Computed values

- free pair of neutral bromine and platinum atoms, lowest electronic state found, the interaction energy over the bare nuclei's repulsion: scalar-relativistic r²SCAN (remark: not checked against measurements; lacks spin-orbit coupling, which matters here) screening function χ at an internuclear separation of 1.1 Å 0.00380, screening function χ at an internuclear separation of 1.2 Å 0.00256, screening function χ at an internuclear separation of 1.3 Å 0.00170, screening function χ at an internuclear separation of 1.4 Å 0.00111, screening function χ at an internuclear separation of 1.5 Å 0.000683, screening function χ at an internuclear separation of 1.6 Å 0.000385
- free pair of neutral cobalt and ruthenium atoms, lowest electronic state found, the interaction energy over the bare nuclei's repulsion: scalar-relativistic r²SCAN (remark: not checked against measurements) screening function χ at an internuclear separation of 0.7 Å 0.0221, screening function χ at an internuclear separation of 0.8 Å 0.0142
- free pair of neutral fluorine and magnesium atoms, lowest electronic state found, the interaction energy over the bare nuclei's repulsion: scalar-relativistic r²SCAN (remark: not checked against measurements) screening function χ at an internuclear separation of 0.4 Å 0.139, screening function χ at an internuclear separation of 0.45 Å 0.112, screening function χ at an internuclear separation of 0.5 Å 0.0918, screening function χ at an internuclear separation of 0.6 Å 0.0641, screening function χ at an internuclear separation of 0.7 Å 0.0480, screening function χ at an internuclear separation of 0.8 Å 0.0375
- free pair of neutral titanium and bismuth atoms, lowest electronic state found, the interaction energy over the bare nuclei's repulsion: scalar-relativistic r²SCAN (remark: not checked against measurements; r2SCAN's free Ti atom has a configuration that isn't the lowest in CCSD(T); lacks spin-orbit coupling, which matters here) screening function χ at an internuclear separation of 1.8 Å 0.000478, screening function χ at an internuclear separation of 2 Å 0.000145, screening function χ at an internuclear separation of 2.2 Å -4.23e-05, screening function χ at an internuclear separation of 2.4 Å -0.000137
- free pair of neutral argon and silver atoms, lowest electronic state found, the interaction energy over the bare nuclei's repulsion: scalar-relativistic r²SCAN (remark: not checked against measurements) screening function χ at an internuclear separation of 0.25 Å 0.183, screening function χ at an internuclear separation of 0.3 Å 0.147, screening function χ at an internuclear separation of 0.35 Å 0.117, screening function χ at an internuclear separation of 0.4 Å 0.0934, screening function χ at an internuclear separation of 0.45 Å 0.0758, screening function χ at an internuclear separation of 0.5 Å 0.0624
- an isolated pair of neutral Be and Pt atoms, lowest electronic state found, the interaction energy over the bare nuclei's repulsion: scalar-relativistic r²SCAN (remark: not checked against measurements; lacks spin-orbit coupling, which matters here) screening function χ at an internuclear separation of 1.3 Å 0.00137, screening function χ at an internuclear separation of 1.4 Å 0.000314, screening function χ at an internuclear separation of 1.5 Å -0.000436, screening function χ at an internuclear separation of 1.6 Å -0.000952
- homonuclear pair of neutral yttrium atoms in isolation, lowest electronic state found, the interaction energy over the bare nuclei's repulsion: scalar-relativistic r²SCAN (remark: not checked against measurements) screening function χ at an internuclear separation of 0.3 Å 0.130, screening function χ at an internuclear separation of 0.35 Å 0.101, screening function χ at an internuclear separation of 0.4 Å 0.0812, screening function χ at an internuclear separation of 0.45 Å 0.0667, screening function χ at an internuclear separation of 0.5 Å 0.0530, screening function χ at an internuclear separation of 0.6 Å 0.0347
- an isolated pair of neutral Al and Au atoms, lowest electronic state found, the interaction energy over the bare nuclei's repulsion: scalar-relativistic r²SCAN (remark: not checked against measurements) screening function χ at an internuclear separation of 2 Å -0.000371
- free pair of neutral antimony and iodine atoms, lowest electronic state found, the interaction energy over the bare nuclei's repulsion: scalar-relativistic r²SCAN (remark: not checked against measurements) screening function χ at an internuclear separation of 0.8 Å 0.0160, screening function χ at an internuclear separation of 0.9 Å 0.0115, screening function χ at an internuclear separation of 1 Å 0.00815, screening function χ at an internuclear separation of 1.1 Å 0.00583, screening function χ at an internuclear separation of 1.2 Å 0.00423, screening function χ at an internuclear separation of 1.3 Å 0.00311
- an isolated pair of neutral Be and Zr atoms, lowest electronic state found, the interaction energy over the bare nuclei's repulsion: scalar-relativistic r²SCAN (remark: not checked against measurements; r2SCAN's free Zr atom has a configuration that isn't the lowest in CCSD(T)) screening function χ at an internuclear separation of 2.2 Å -0.000856
- free pair of neutral titanium and tantalum atoms, lowest electronic state found, the interaction energy over the bare nuclei's repulsion: scalar-relativistic r²SCAN (remark: not checked against measurements; r2SCAN's free Ti atom has a configuration that isn't the lowest in CCSD(T); lacks spin-orbit coupling, which matters here) screening function χ at an internuclear separation of 1 Å 0.00549, screening function χ at an internuclear separation of 1.1 Å 0.00366, screening function χ at an internuclear separation of 1.2 Å 0.00238, screening function χ at an internuclear separation of 1.3 Å 0.00148, screening function χ at an internuclear separation of 1.4 Å 0.000863, screening function χ at an internuclear separation of 1.5 Å 0.000446
- an isolated pair of neutral Cu and Pt atoms, lowest electronic state found, the interaction energy over the bare nuclei's repulsion: scalar-relativistic r²SCAN (remark: not checked against measurements) screening function χ at an internuclear separation of 0.8 Å 0.0109, screening function χ at an internuclear separation of 0.9 Å 0.00734
- free pair of neutral nickel and indium atoms, lowest electronic state found, the interaction energy over the bare nuclei's repulsion: scalar-relativistic r²SCAN (remark: not checked against measurements) screening function χ at an internuclear separation of 0.3 Å 0.131, screening function χ at an internuclear separation of 0.35 Å 0.102, screening function χ at an internuclear separation of 0.4 Å 0.0815, screening function χ at an internuclear separation of 0.45 Å 0.0662, screening function χ at an internuclear separation of 0.5 Å 0.0530, screening function χ at an internuclear separation of 0.6 Å 0.0334
- free pair of neutral potassium and chromium atoms, lowest electronic state found, the interaction energy over the bare nuclei's repulsion: scalar-relativistic r²SCAN (remark: not checked against measurements) screening function χ at an internuclear separation of 0.2 Å 0.266, screening function χ at an internuclear separation of 0.25 Å 0.209, screening function χ at an internuclear separation of 0.3 Å 0.165, screening function χ at an internuclear separation of 0.35 Å 0.130, screening function χ at an internuclear separation of 0.4 Å 0.104, screening function χ at an internuclear separation of 0.45 Å 0.0838
- free pair of neutral xenon and barium atoms, lowest electronic state found, the interaction energy over the bare nuclei's repulsion: scalar-relativistic r²SCAN (remark: not checked against measurements) screening function χ at an internuclear separation of 0.35 Å 0.0855, screening function χ at an internuclear separation of 0.4 Å 0.0677, screening function χ at an internuclear separation of 0.45 Å 0.0545, screening function χ at an internuclear separation of 0.5 Å 0.0440, screening function χ at an internuclear separation of 0.6 Å 0.0290, screening function χ at an internuclear separation of 0.7 Å 0.0206
- free pair of neutral sodium and cobalt atoms, lowest electronic state found, the interaction energy over the bare nuclei's repulsion: scalar-relativistic r²SCAN (remark: not checked against measurements) screening function χ at an internuclear separation of 0.15 Å 0.355, screening function χ at an internuclear separation of 0.2 Å 0.269, screening function χ at an internuclear separation of 0.25 Å 0.212, screening function χ at an internuclear separation of 0.3 Å 0.172, screening function χ at an internuclear separation of 0.35 Å 0.135, screening function χ at an internuclear separation of 0.4 Å 0.106
- free pair of neutral potassium and manganese atoms, lowest electronic state found, the interaction energy over the bare nuclei's repulsion: scalar-relativistic r²SCAN (remark: not checked against measurements) screening function χ at an internuclear separation of 1.8 Å 0.00101, screening function χ at an internuclear separation of 2 Å 0.000656, screening function χ at an internuclear separation of 2.2 Å 0.000429, screening function χ at an internuclear separation of 2.4 Å 0.000263, screening function χ at an internuclear separation of 2.6 Å 0.000144, screening function χ at an internuclear separation of 2.8 Å 6.64e-05
- free pair of neutral xenon and tungsten atoms, lowest electronic state found, the interaction energy over the bare nuclei's repulsion: scalar-relativistic r²SCAN (remark: not checked against measurements) screening function χ at an internuclear separation of 0.9 Å 0.00779, screening function χ at an internuclear separation of 1 Å 0.00558, screening function χ at an internuclear separation of 1.1 Å 0.00403
- an isolated pair of neutral Kr and Re atoms, lowest electronic state found, the interaction energy over the bare nuclei's repulsion: scalar-relativistic r²SCAN (remark: not checked against measurements) screening function χ at an internuclear separation of 0.8 Å 0.0117, screening function χ at an internuclear separation of 0.9 Å 0.00818, screening function χ at an internuclear separation of 1 Å 0.00576
- free pair of neutral manganese and lutetium atoms, lowest electronic state found, the interaction energy over the bare nuclei's repulsion: scalar-relativistic r²SCAN (remark: not checked against measurements) screening function χ at an internuclear separation of 0.7 Å 0.0175, screening function χ at an internuclear separation of 0.8 Å 0.0111, screening function χ at an internuclear separation of 0.9 Å 0.00708, screening function χ at an internuclear separation of 1 Å 0.00459, screening function χ at an internuclear separation of 1.1 Å 0.00300, screening function χ at an internuclear separation of 1.2 Å 0.00195
- an isolated pair of neutral He and Ti atoms, lowest electronic state found, the interaction energy over the bare nuclei's repulsion: scalar-relativistic r²SCAN (remark: not checked against measurements; r2SCAN's free Ti atom has a configuration that isn't the lowest in CCSD(T)) screening function χ at an internuclear separation of 0.45 Å 0.124, screening function χ at an internuclear separation of 0.5 Å 0.103, screening function χ at an internuclear separation of 0.6 Å 0.0729, screening function χ at an internuclear separation of 0.7 Å 0.0540, screening function χ at an internuclear separation of 0.8 Å 0.0405, screening function χ at an internuclear separation of 0.9 Å 0.0302
- free pair of neutral helium and barium atoms, lowest electronic state found, the interaction energy over the bare nuclei's repulsion: scalar-relativistic r²SCAN (remark: not checked against measurements) screening function χ at an internuclear separation of 0.8 Å 0.0346, screening function χ at an internuclear separation of 0.9 Å 0.0260, screening function χ at an internuclear separation of 1 Å 0.0200, screening function χ at an internuclear separation of 1.1 Å 0.0157, screening function χ at an internuclear separation of 1.2 Å 0.0123, screening function χ at an internuclear separation of 1.3 Å 0.00968
- free pair of neutral indium and thallium atoms, lowest electronic state found, the interaction energy over the bare nuclei's repulsion: scalar-relativistic r²SCAN (remark: not checked against measurements; lacks spin-orbit coupling, which matters here) screening function χ at an internuclear separation of 2 Å 0.000127, screening function χ at an internuclear separation of 2.2 Å 2.57e-05, screening function χ at an internuclear separation of 2.4 Å -2.5e-05, screening function χ at an internuclear separation of 2.6 Å -4.83e-05
- an isolated pair of neutral Rh and Cd atoms, lowest electronic state found, the interaction energy over the bare nuclei's repulsion: scalar-relativistic r²SCAN (remark: not checked against measurements) screening function χ at an internuclear separation of 0.35 Å 0.0954, screening function χ at an internuclear separation of 0.4 Å 0.0748, screening function χ at an internuclear separation of 0.45 Å 0.0604, screening function χ at an internuclear separation of 0.5 Å 0.0497, screening function χ at an internuclear separation of 0.6 Å 0.0341, screening function χ at an internuclear separation of 0.7 Å 0.0228